Computed values

manganese(II) orthogermanate (Mn2GeO4) (space group Fd-3m) was studied in PBE, where its density equals 5.14 g/cm³ and its atomization energy per atom equals 4.89 eV atom⁻¹. Experiment gives Mn2GeO4 (δ, Sr2PbO4 type, Pbam) a density of 5.68 g/cm³ (X-ray density).
YScS3 (space group Pnma) was studied in r2SCAN, where its V/N equals 21.3 A^3/atom.
antimony selenide iodide (SbSeI) (space group Pnma) was studied in HSE06, where its calculated direct band gap equals 1.36 eV.
YFe2B2 (space group Fddd) was studied in PBE, where its shear elastic modulus equals 62.5 GPa and its E-modulus equals 167 GPa.
Re3Ni3IrPt (space group P-6m2) was studied in r2SCAN, where its total magnetic moment per atom equals 0.00 μB per atom.
Within r²SCAN+rVV10, ThI2F2 (space group R-3m) is found to have a V/N of 29.4 A^3/atom.
Ca2(CN2)I2 (space group C2/m) was studied in r²SCAN+rVV10, where its total magnetic moment per atom equals 0.00 μB per atom.
wolframite-type ScNbO4 (space group P2/c) was studied in r2SCAN, where its shear elastic modulus equals 69 GPa and its E-modulus equals 184 GPa.
Within HSE06, BaCr2Se2 (space group I4/mmm) is found to have a calculated direct band gap of 0.73 eV.
Within r²SCAN+U+rVV10, (NO2)CoNF4 (space group P-1) is found to have a V/N of 13.0 A^3/atom.
CeFe4Ni8 (space group I4/mmm) was studied in r2SCAN, where its largest atom-resolved magnetic moment equals 2.98 Bohr magnetons, its μ_0M_s equals 1.10 T and its abs(P(EF)) equals 55 %.
MnP2O6 (space group C2/c) (double counting: following, kelvin: 600) was studied in PBEsol+DMFT at 600 K, paramagnetic, where its Eg (DMFT, paramagnetic) equals 5.4 eV, its largest long-lived local moment along one axis in paramagnetic DMFT equals 4.9 Bohr magnetons and its maximum DMFT instantaneous local moment √⟨m_z²⟩ equals 4.88 Bohr magnetons.